| compound | case | functional | remark | result |
|---|---|---|---|---|
| a-SiO2 surface, OH coverage 4.1 nm⁻² | reaction O-H* + O-Sb(NMe2)2* → (O)2Sb(NMe2)* + HNMe2 (later ligand exchange; following O-H* + Sb(NMe2)3 → O-Sb(NMe2)2* + HNMe2; the grafted Sb is bonded to one O of the surface), 1.45 nm² surface cell | r2SCAN+rVV10 | one patch of a glass that a learned potential made | R(H-N) in the transition-state geometry, new bond 1.20 angstrom; R(Sb-O) in the transition-state geometry, new bond 3.12 angstrom; R(O-H) in the transition-state geometry, bond broken 1.28 angstrom; R(Sb-N) in the transition-state geometry, bond broken 2.17 angstrom; lower bound on the imaginary vibrational wavenumber of the transition state 154 1/cm |
| bare GaN(10-10) surface | reaction N2H4 → NHNH2* + H* (dissociative adsorption), 0.99 nm² surface cell | r2SCAN+rVV10 | - | R(H-N) in the transition-state geometry, new bond 1.37 angstrom; R(N-Ga) in the transition-state geometry, new bond 2.06 angstrom; R(H-N) in the transition-state geometry, bond broken 1.28 angstrom; lower bound on the imaginary vibrational wavenumber of the transition state 1138 1/cm |